Compound, System, Method, Remark, Result
amorphous In-Ga-Zn-O (In:Ga:Zn = 1:4:1), "O atom (bonded to 2 In and 2 Zn; to 2 In and 1 Zn without the defect; 3.11 Å from the defect) at an O vacancy (charge +2; the missing O was bonded to 1 Ga and 2 Zn; nearest metals Ga at 2.2 Å, Zn at 2.4 Å, Zn at 2.6 Å, Ga at 3.2 Å and Ga at 3.5 Å)", LAK on r2SCAN geometries, such values missed their lab check; a learned potential made the glass; includes a lasting rearrangement of the glass, quadrupole coupling C_Q of ¹⁷O 3.70 MHz
amorphous In-Ga-Zn-O (In:Ga:Zn = 3:1:1), "O atom (bonded to 3 In and 1 Ga; 2.77 Å from the defect) at interstitial H (charge -1; as H on metal; nearest metals Zn at 1.6 Å, In at 2.3 Å, In at 2.6 Å, Zn at 3.7 Å and Ga at 3.7 Å)", r²SCAN, such values missed their lab check; a learned potential made the glass; usually not the lowest form at this charge; includes a lasting rearrangement of the glass, quadrupole coupling C_Q of ¹⁷O -1.72 MHz; field-gradient asymmetry η 0.14
a-InZnO (In:Zn = 2:1), "O atom (bonded to 2 In and 2 Zn; 3.20 Å from the defect) at an O vacancy holding two H (charge 0; as two H on metals; the missing O was bonded to 4 In; nearest metals In at 2.1 Å, In at 2.3 Å, In at 2.4 Å, In at 2.8 Å and Zn at 3.7 Å)", HSE06 on r2SCAN geometries, such values missed their lab check; a learned potential made the glass, quadrupole coupling C_Q of ¹⁷O -1.97 MHz
amorphous Ga₂O₃ (a-Ga₂O₃), "O atom (bonded to 3 Ga; 2.11 Å from the defect) at interstitial H (charge +1; as a hydroxyl; nearest metals Ga at 2.4 Å, Ga at 2.5 Å, Ga at 2.7 Å, Ga at 3.0 Å and Ga at 3.5 Å)", HSE06 on r2SCAN geometries, such values missed their lab check; a learned potential made the glass; includes a lasting rearrangement of the glass, quadrupole coupling C_Q of ¹⁷O -4.23 MHz
amorphous In-Ga-Zn-O (In:Ga:Zn = 4:2:3), "O atom (bonded to 2 In and 1 Zn; 3.12 Å from the defect) at an O vacancy (charge 0; the missing O was bonded to 2 In and 2 Zn; nearest metals Zn at 1.8 Å, In at 1.9 Å, Zn at 2.1 Å, In at 2.4 Å and Ga at 3.4 Å)", HSE06 on r2SCAN geometries, such values missed their lab check; a learned potential made the glass, quadrupole coupling C_Q of ¹⁷O -3.08 MHz
amorphous InGaZnO4 of low density (5.53 g/cm³), "O atom (bonded to 2 In and 1 Zn; 3.71 Å from the defect) at interstitial H (charge +1; as a hydroxyl; nearest metals In at 2.7 Å, In at 2.8 Å, In at 3.0 Å, Ga at 3.2 Å and Ga at 3.3 Å)", HSE06 on r2SCAN geometries, such values missed their lab check; a learned potential made the glass; includes a lasting rearrangement of the glass, quadrupole coupling C_Q of ¹⁷O 5.66 MHz
a-InGaO (In:Ga = 1:5), "O atom (bonded to 3 Ga; 2.68 Å from the defect) (the higher in coupling of 2 such) at an O vacancy holding two H (charge 0; as two H on metals; the missing O was bonded to 3 Ga; nearest metals Ga at 1.9 Å, Ga at 2.0 Å, Ga at 2.1 Å, Ga at 3.7 Å and Ga at 3.9 Å)", r²SCAN, such values missed their lab check; a learned potential made the glass, quadrupole coupling C_Q of ¹⁷O 5.19 MHz; field-gradient asymmetry η 0.78
a-InZnO (In:Zn = 5:1), "O atom (bonded to 4 In at 2.13 to 2.41 Å), defect-free, quenched sample 4", r2SCAN with semicore states, such values missed their lab check; a learned potential made the glass, quadrupole coupling C_Q of ¹⁷O -3.34 MHz
a-GaZnO (Ga:Zn = 1:2), "O atom (bonded to 1 Ga and 2 Zn at 1.81 to 1.96 Å), defect-free, quenched sample 6", r2SCAN with semicore states, such values missed their lab check; a learned potential made the glass, quadrupole coupling C_Q of ¹⁷O 3.66 MHz
a-GaZnO (Ga:Zn = 5:1), "O atom (bonded to 3 Ga; 2.90 Å from the defect) at an O vacancy holding one H (charge +1; as H on metal; the missing O was bonded to 3 Ga; nearest metals Ga at 1.8 Å, Ga at 2.3 Å, Ga at 3.1 Å, Zn at 3.1 Å and Ga at 3.5 Å)", HSE06 on r2SCAN geometries, such values missed their lab check; a learned potential made the glass, quadrupole coupling C_Q of ¹⁷O 5.95 MHz
amorphous In-Ga-Zn-O (In:Ga:Zn = 4:1:1), "O atom (bonded to 3 In at 2.01 to 2.29 Å), defect-free, quenched sample 7", LAK on r2SCAN geometries, such values missed their lab check; a learned potential made the glass, quadrupole coupling C_Q of ¹⁷O 4.96 MHz
amorphous In-Ga-Zn-O (In:Ga:Zn = 1:2:1), "O atom (bonded to 1 In, 1 Ga and 2 Zn; 3.86 Å from the defect) at interstitial H (charge +1; as a hydroxyl; nearest metals Ga at 2.5 Å, Ga at 2.5 Å, Zn at 2.9 Å, In at 3.0 Å and In at 4.0 Å)", r²SCAN, "such values missed their lab check; a learned potential made the glass; includes a lasting rearrangement of the glass; the sign means little, as η is near 1", quadrupole coupling C_Q of ¹⁷O -3.49 MHz; field-gradient asymmetry η 0.91
a-GaZnO (Ga:Zn = 1:1), "O atom (bonded to 2 Ga and 2 Zn; to 1 Ga and 2 Zn without the defect; 3.19 Å from the defect) at an O vacancy with one H 2.5 Å away (charge -1; as H on metal; the missing O was bonded to 1 Ga and 2 Zn; the metals nearest to the vacant site are Ga at 1.6 Å, Zn at 1.7 Å, Zn at 2.2 Å, Ga at 2.9 Å and Ga at 3.3 Å)", LAK on r2SCAN geometries, such values missed their lab check; a learned potential made the glass; metals trap two of the electrons, quadrupole coupling C_Q of ¹⁷O -2.87 MHz
a-InGaO (In:Ga = 1:2), "O atom (bonded to 2 In and 1 Ga; to 1 In and 2 Ga without the defect; 2.37 Å from the defect) at an O vacancy (charge +2; the missing O was bonded to 2 In and 1 Ga; nearest metals Ga at 2.1 Å, In at 2.2 Å, In at 2.4 Å, Ga at 2.9 Å and Ga at 3.4 Å)", HSE06 on r2SCAN geometries, such values missed their lab check; a learned potential made the glass, quadrupole coupling C_Q of ¹⁷O 6.21 MHz
a-InGaO (In:Ga = 2:1), "O atom (bonded to 4 In at 2.07 to 2.28 Å), defect-free, quenched sample 6", LAK on r2SCAN geometries, such values missed their lab check; a learned potential made the glass, quadrupole coupling C_Q of ¹⁷O -2.98 MHz
a-InZnO (In:Zn = 1:3), "O atom (bonded to 4 Zn; 2.65 Å from the defect) at interstitial H (charge -1; as a hydroxyl; nearest metals Zn at 2.5 Å, Zn at 2.6 Å, Zn at 2.7 Å, Zn at 2.7 Å and In at 2.9 Å)", HSE06 on r2SCAN geometries, "such values missed their lab check; a learned potential made the glass; it may ionize in a larger cell; metals trap two of the electrons, and in HSE06 such forms are almost never as stable as charge +1; includes a lasting rearrangement of the glass", quadrupole coupling C_Q of ¹⁷O 1.24 MHz